Simulation summary

At the HSE06 hybrid DFT level, silver metagermanate (Ag₂GeO₃) in Cmc2₁ shows a computed least direct gap of 1.55 eV. At the HSE06 hybrid DFT level, KH₂S₃ in P-1 shows a computed least direct gap of 3.24 eV. At the HSE06 hybrid DFT level, Cr₂B₉P₁₃ in Amm2 shows a computed least direct gap of 0.75 eV. At the HSE06 hybrid DFT level, Tl₂GeO₃ in Cc shows a computed least direct gap of 3.31 eV. At the HSE06 hybrid DFT level, Ag₂O(SO₄)₂ in I4₁md shows a computed least direct gap of 2.14 eV. At the HSE06 hybrid DFT level, BiZnF₇ in Imma shows a computed least direct gap of 3.12 eV and a computed band gap with spin-orbit coupling of 3.16 eV. At the r2SCAN+U level, YFe₂O₅ in Cmc2₁ shows a computed least direct gap of 0.84 eV. At the HSE06 hybrid DFT level, Li3Cu3Zn2Al6SeS13 in P1 shows a computed least direct gap of 3.34 eV, a computed band gap with spin-orbit coupling of 3.27 eV, a density of 3.05 g/cm³ and an energy above competing phases of 10 meV/atom. According to HSE06 hybrid DFT, Bi₃Sb₅O₁₂ in I-43m has a computed least direct gap of 3.89 eV. At the HSE06 hybrid DFT level, SrCu₂O₄ in Fmmm shows a computed least direct gap of 2.92 eV, a density of 4.70 g/cm³ and an energy above competing phases of 15 meV/atom. At the HSE06 hybrid DFT level, LaTa3W3MoS14 in P63/m shows a computed least direct gap of 1.70 eV and a computed band gap with spin-orbit coupling of 1.50 eV. As measured, Sn2S3 (Pnma) has a band gap of 1.1 eV. At the HSE06 hybrid DFT level, ottemannite ditin trisulfide shows a computed least direct gap of 1.32 eV and a computed band gap with spin-orbit coupling of 1.24 eV.